Calculations on Rb4Au3Br [Im-3m] (gap: G0W0, wavelength: 589, thickness: 500) with r2SCAN with spin-orbit coupling, by independent particles and with the shift to G0W0's gap yield a polarization anisotropy of the absorption onset with spin-orbit coupling of 0.00 eV, an optical absorption coefficient at 589 nm including spin-orbit coupling of 0 per μm, a solar cell efficiency limit η_max at 500 nm absorber thickness including spin-orbit interaction of 6.8 %, an electronic part of the relative permittivity at the IPA level with spin-orbit effects of 4.41 and an Abbe number ν_d with spin-orbit interaction included of 8.8.

Calculations on Bi2Ti2O7 [I-42d, tetragonal] (gap: HSE06, wavelength: 589, thickness: 500) with r2SCAN with spin-orbit coupling, by independent particles and with the shift to HSE06's gap yield a polarization anisotropy of the absorption onset with spin-orbit coupling of 0.00 eV, an optical absorption coefficient at 589 nm including spin-orbit coupling of 0 per μm, a solar cell efficiency limit η_max at 500 nm absorber thickness including spin-orbit interaction of 0.9 %, an electronic part of the relative permittivity at the IPA level with spin-orbit effects of 6.42 and an Abbe number ν_d with spin-orbit interaction included of 13.1.

With r2SCAN with spin-orbit coupling, by independent particles and with the shift to HSE06's gap, we obtain for GaGeSe [P-3m1] (gap: HSE06, wavelength: 589, thickness: 500) a polarization anisotropy of the absorption onset with spin-orbit coupling of 1.32 eV, an optical absorption coefficient at 589 nm including spin-orbit coupling of 2.63 per μm, a solar cell efficiency limit η_max at 500 nm absorber thickness including spin-orbit interaction of 22.5 % and an electronic part of the relative permittivity at the IPA level with spin-orbit effects of 8.91.

With r2SCAN with spin-orbit coupling, by independent particles and with the shift to HSE06's gap, we obtain for LiMg11HgAu5Al6O24 [P-1, triclinic] (gap: HSE06, wavelength: 589, thickness: 500) a polarization anisotropy of the absorption onset with spin-orbit coupling of 2.23 eV, an optical absorption coefficient at 589 nm including spin-orbit coupling of 0 per μm, a solar cell efficiency limit η_max at 500 nm absorber thickness including spin-orbit interaction of 15.4 % and an electronic part of the relative permittivity at the IPA level with spin-orbit effects of 5.19.

With r2SCAN with spin-orbit coupling, by independent particles and with the shift to HSE06's gap, we obtain for CuHgTeI [Pmma, orthorhombic] (gap: HSE06, wavelength: 589, thickness: 30) a polarization anisotropy of the absorption onset with spin-orbit coupling of 0.15 eV, a solar cell efficiency limit η_max at 30 nm absorber thickness including spin-orbit interaction of 10.2 % and an electronic part of the relative permittivity at the IPA level with spin-orbit effects of 7.60.

Calculations on Ga5As5H5I2BrCl2 [P3m1] (gap: HSE06, wavelength: 589, thickness: 500) with r2SCAN with spin-orbit coupling, by independent particles and with the shift to HSE06's gap yield a polarization anisotropy of the absorption onset with spin-orbit coupling of 1.77 eV, a solar cell efficiency limit η_max at 500 nm absorber thickness including spin-orbit interaction of 16.7 % and an electronic part of the relative permittivity at the IPA level with spin-orbit effects of 5.82.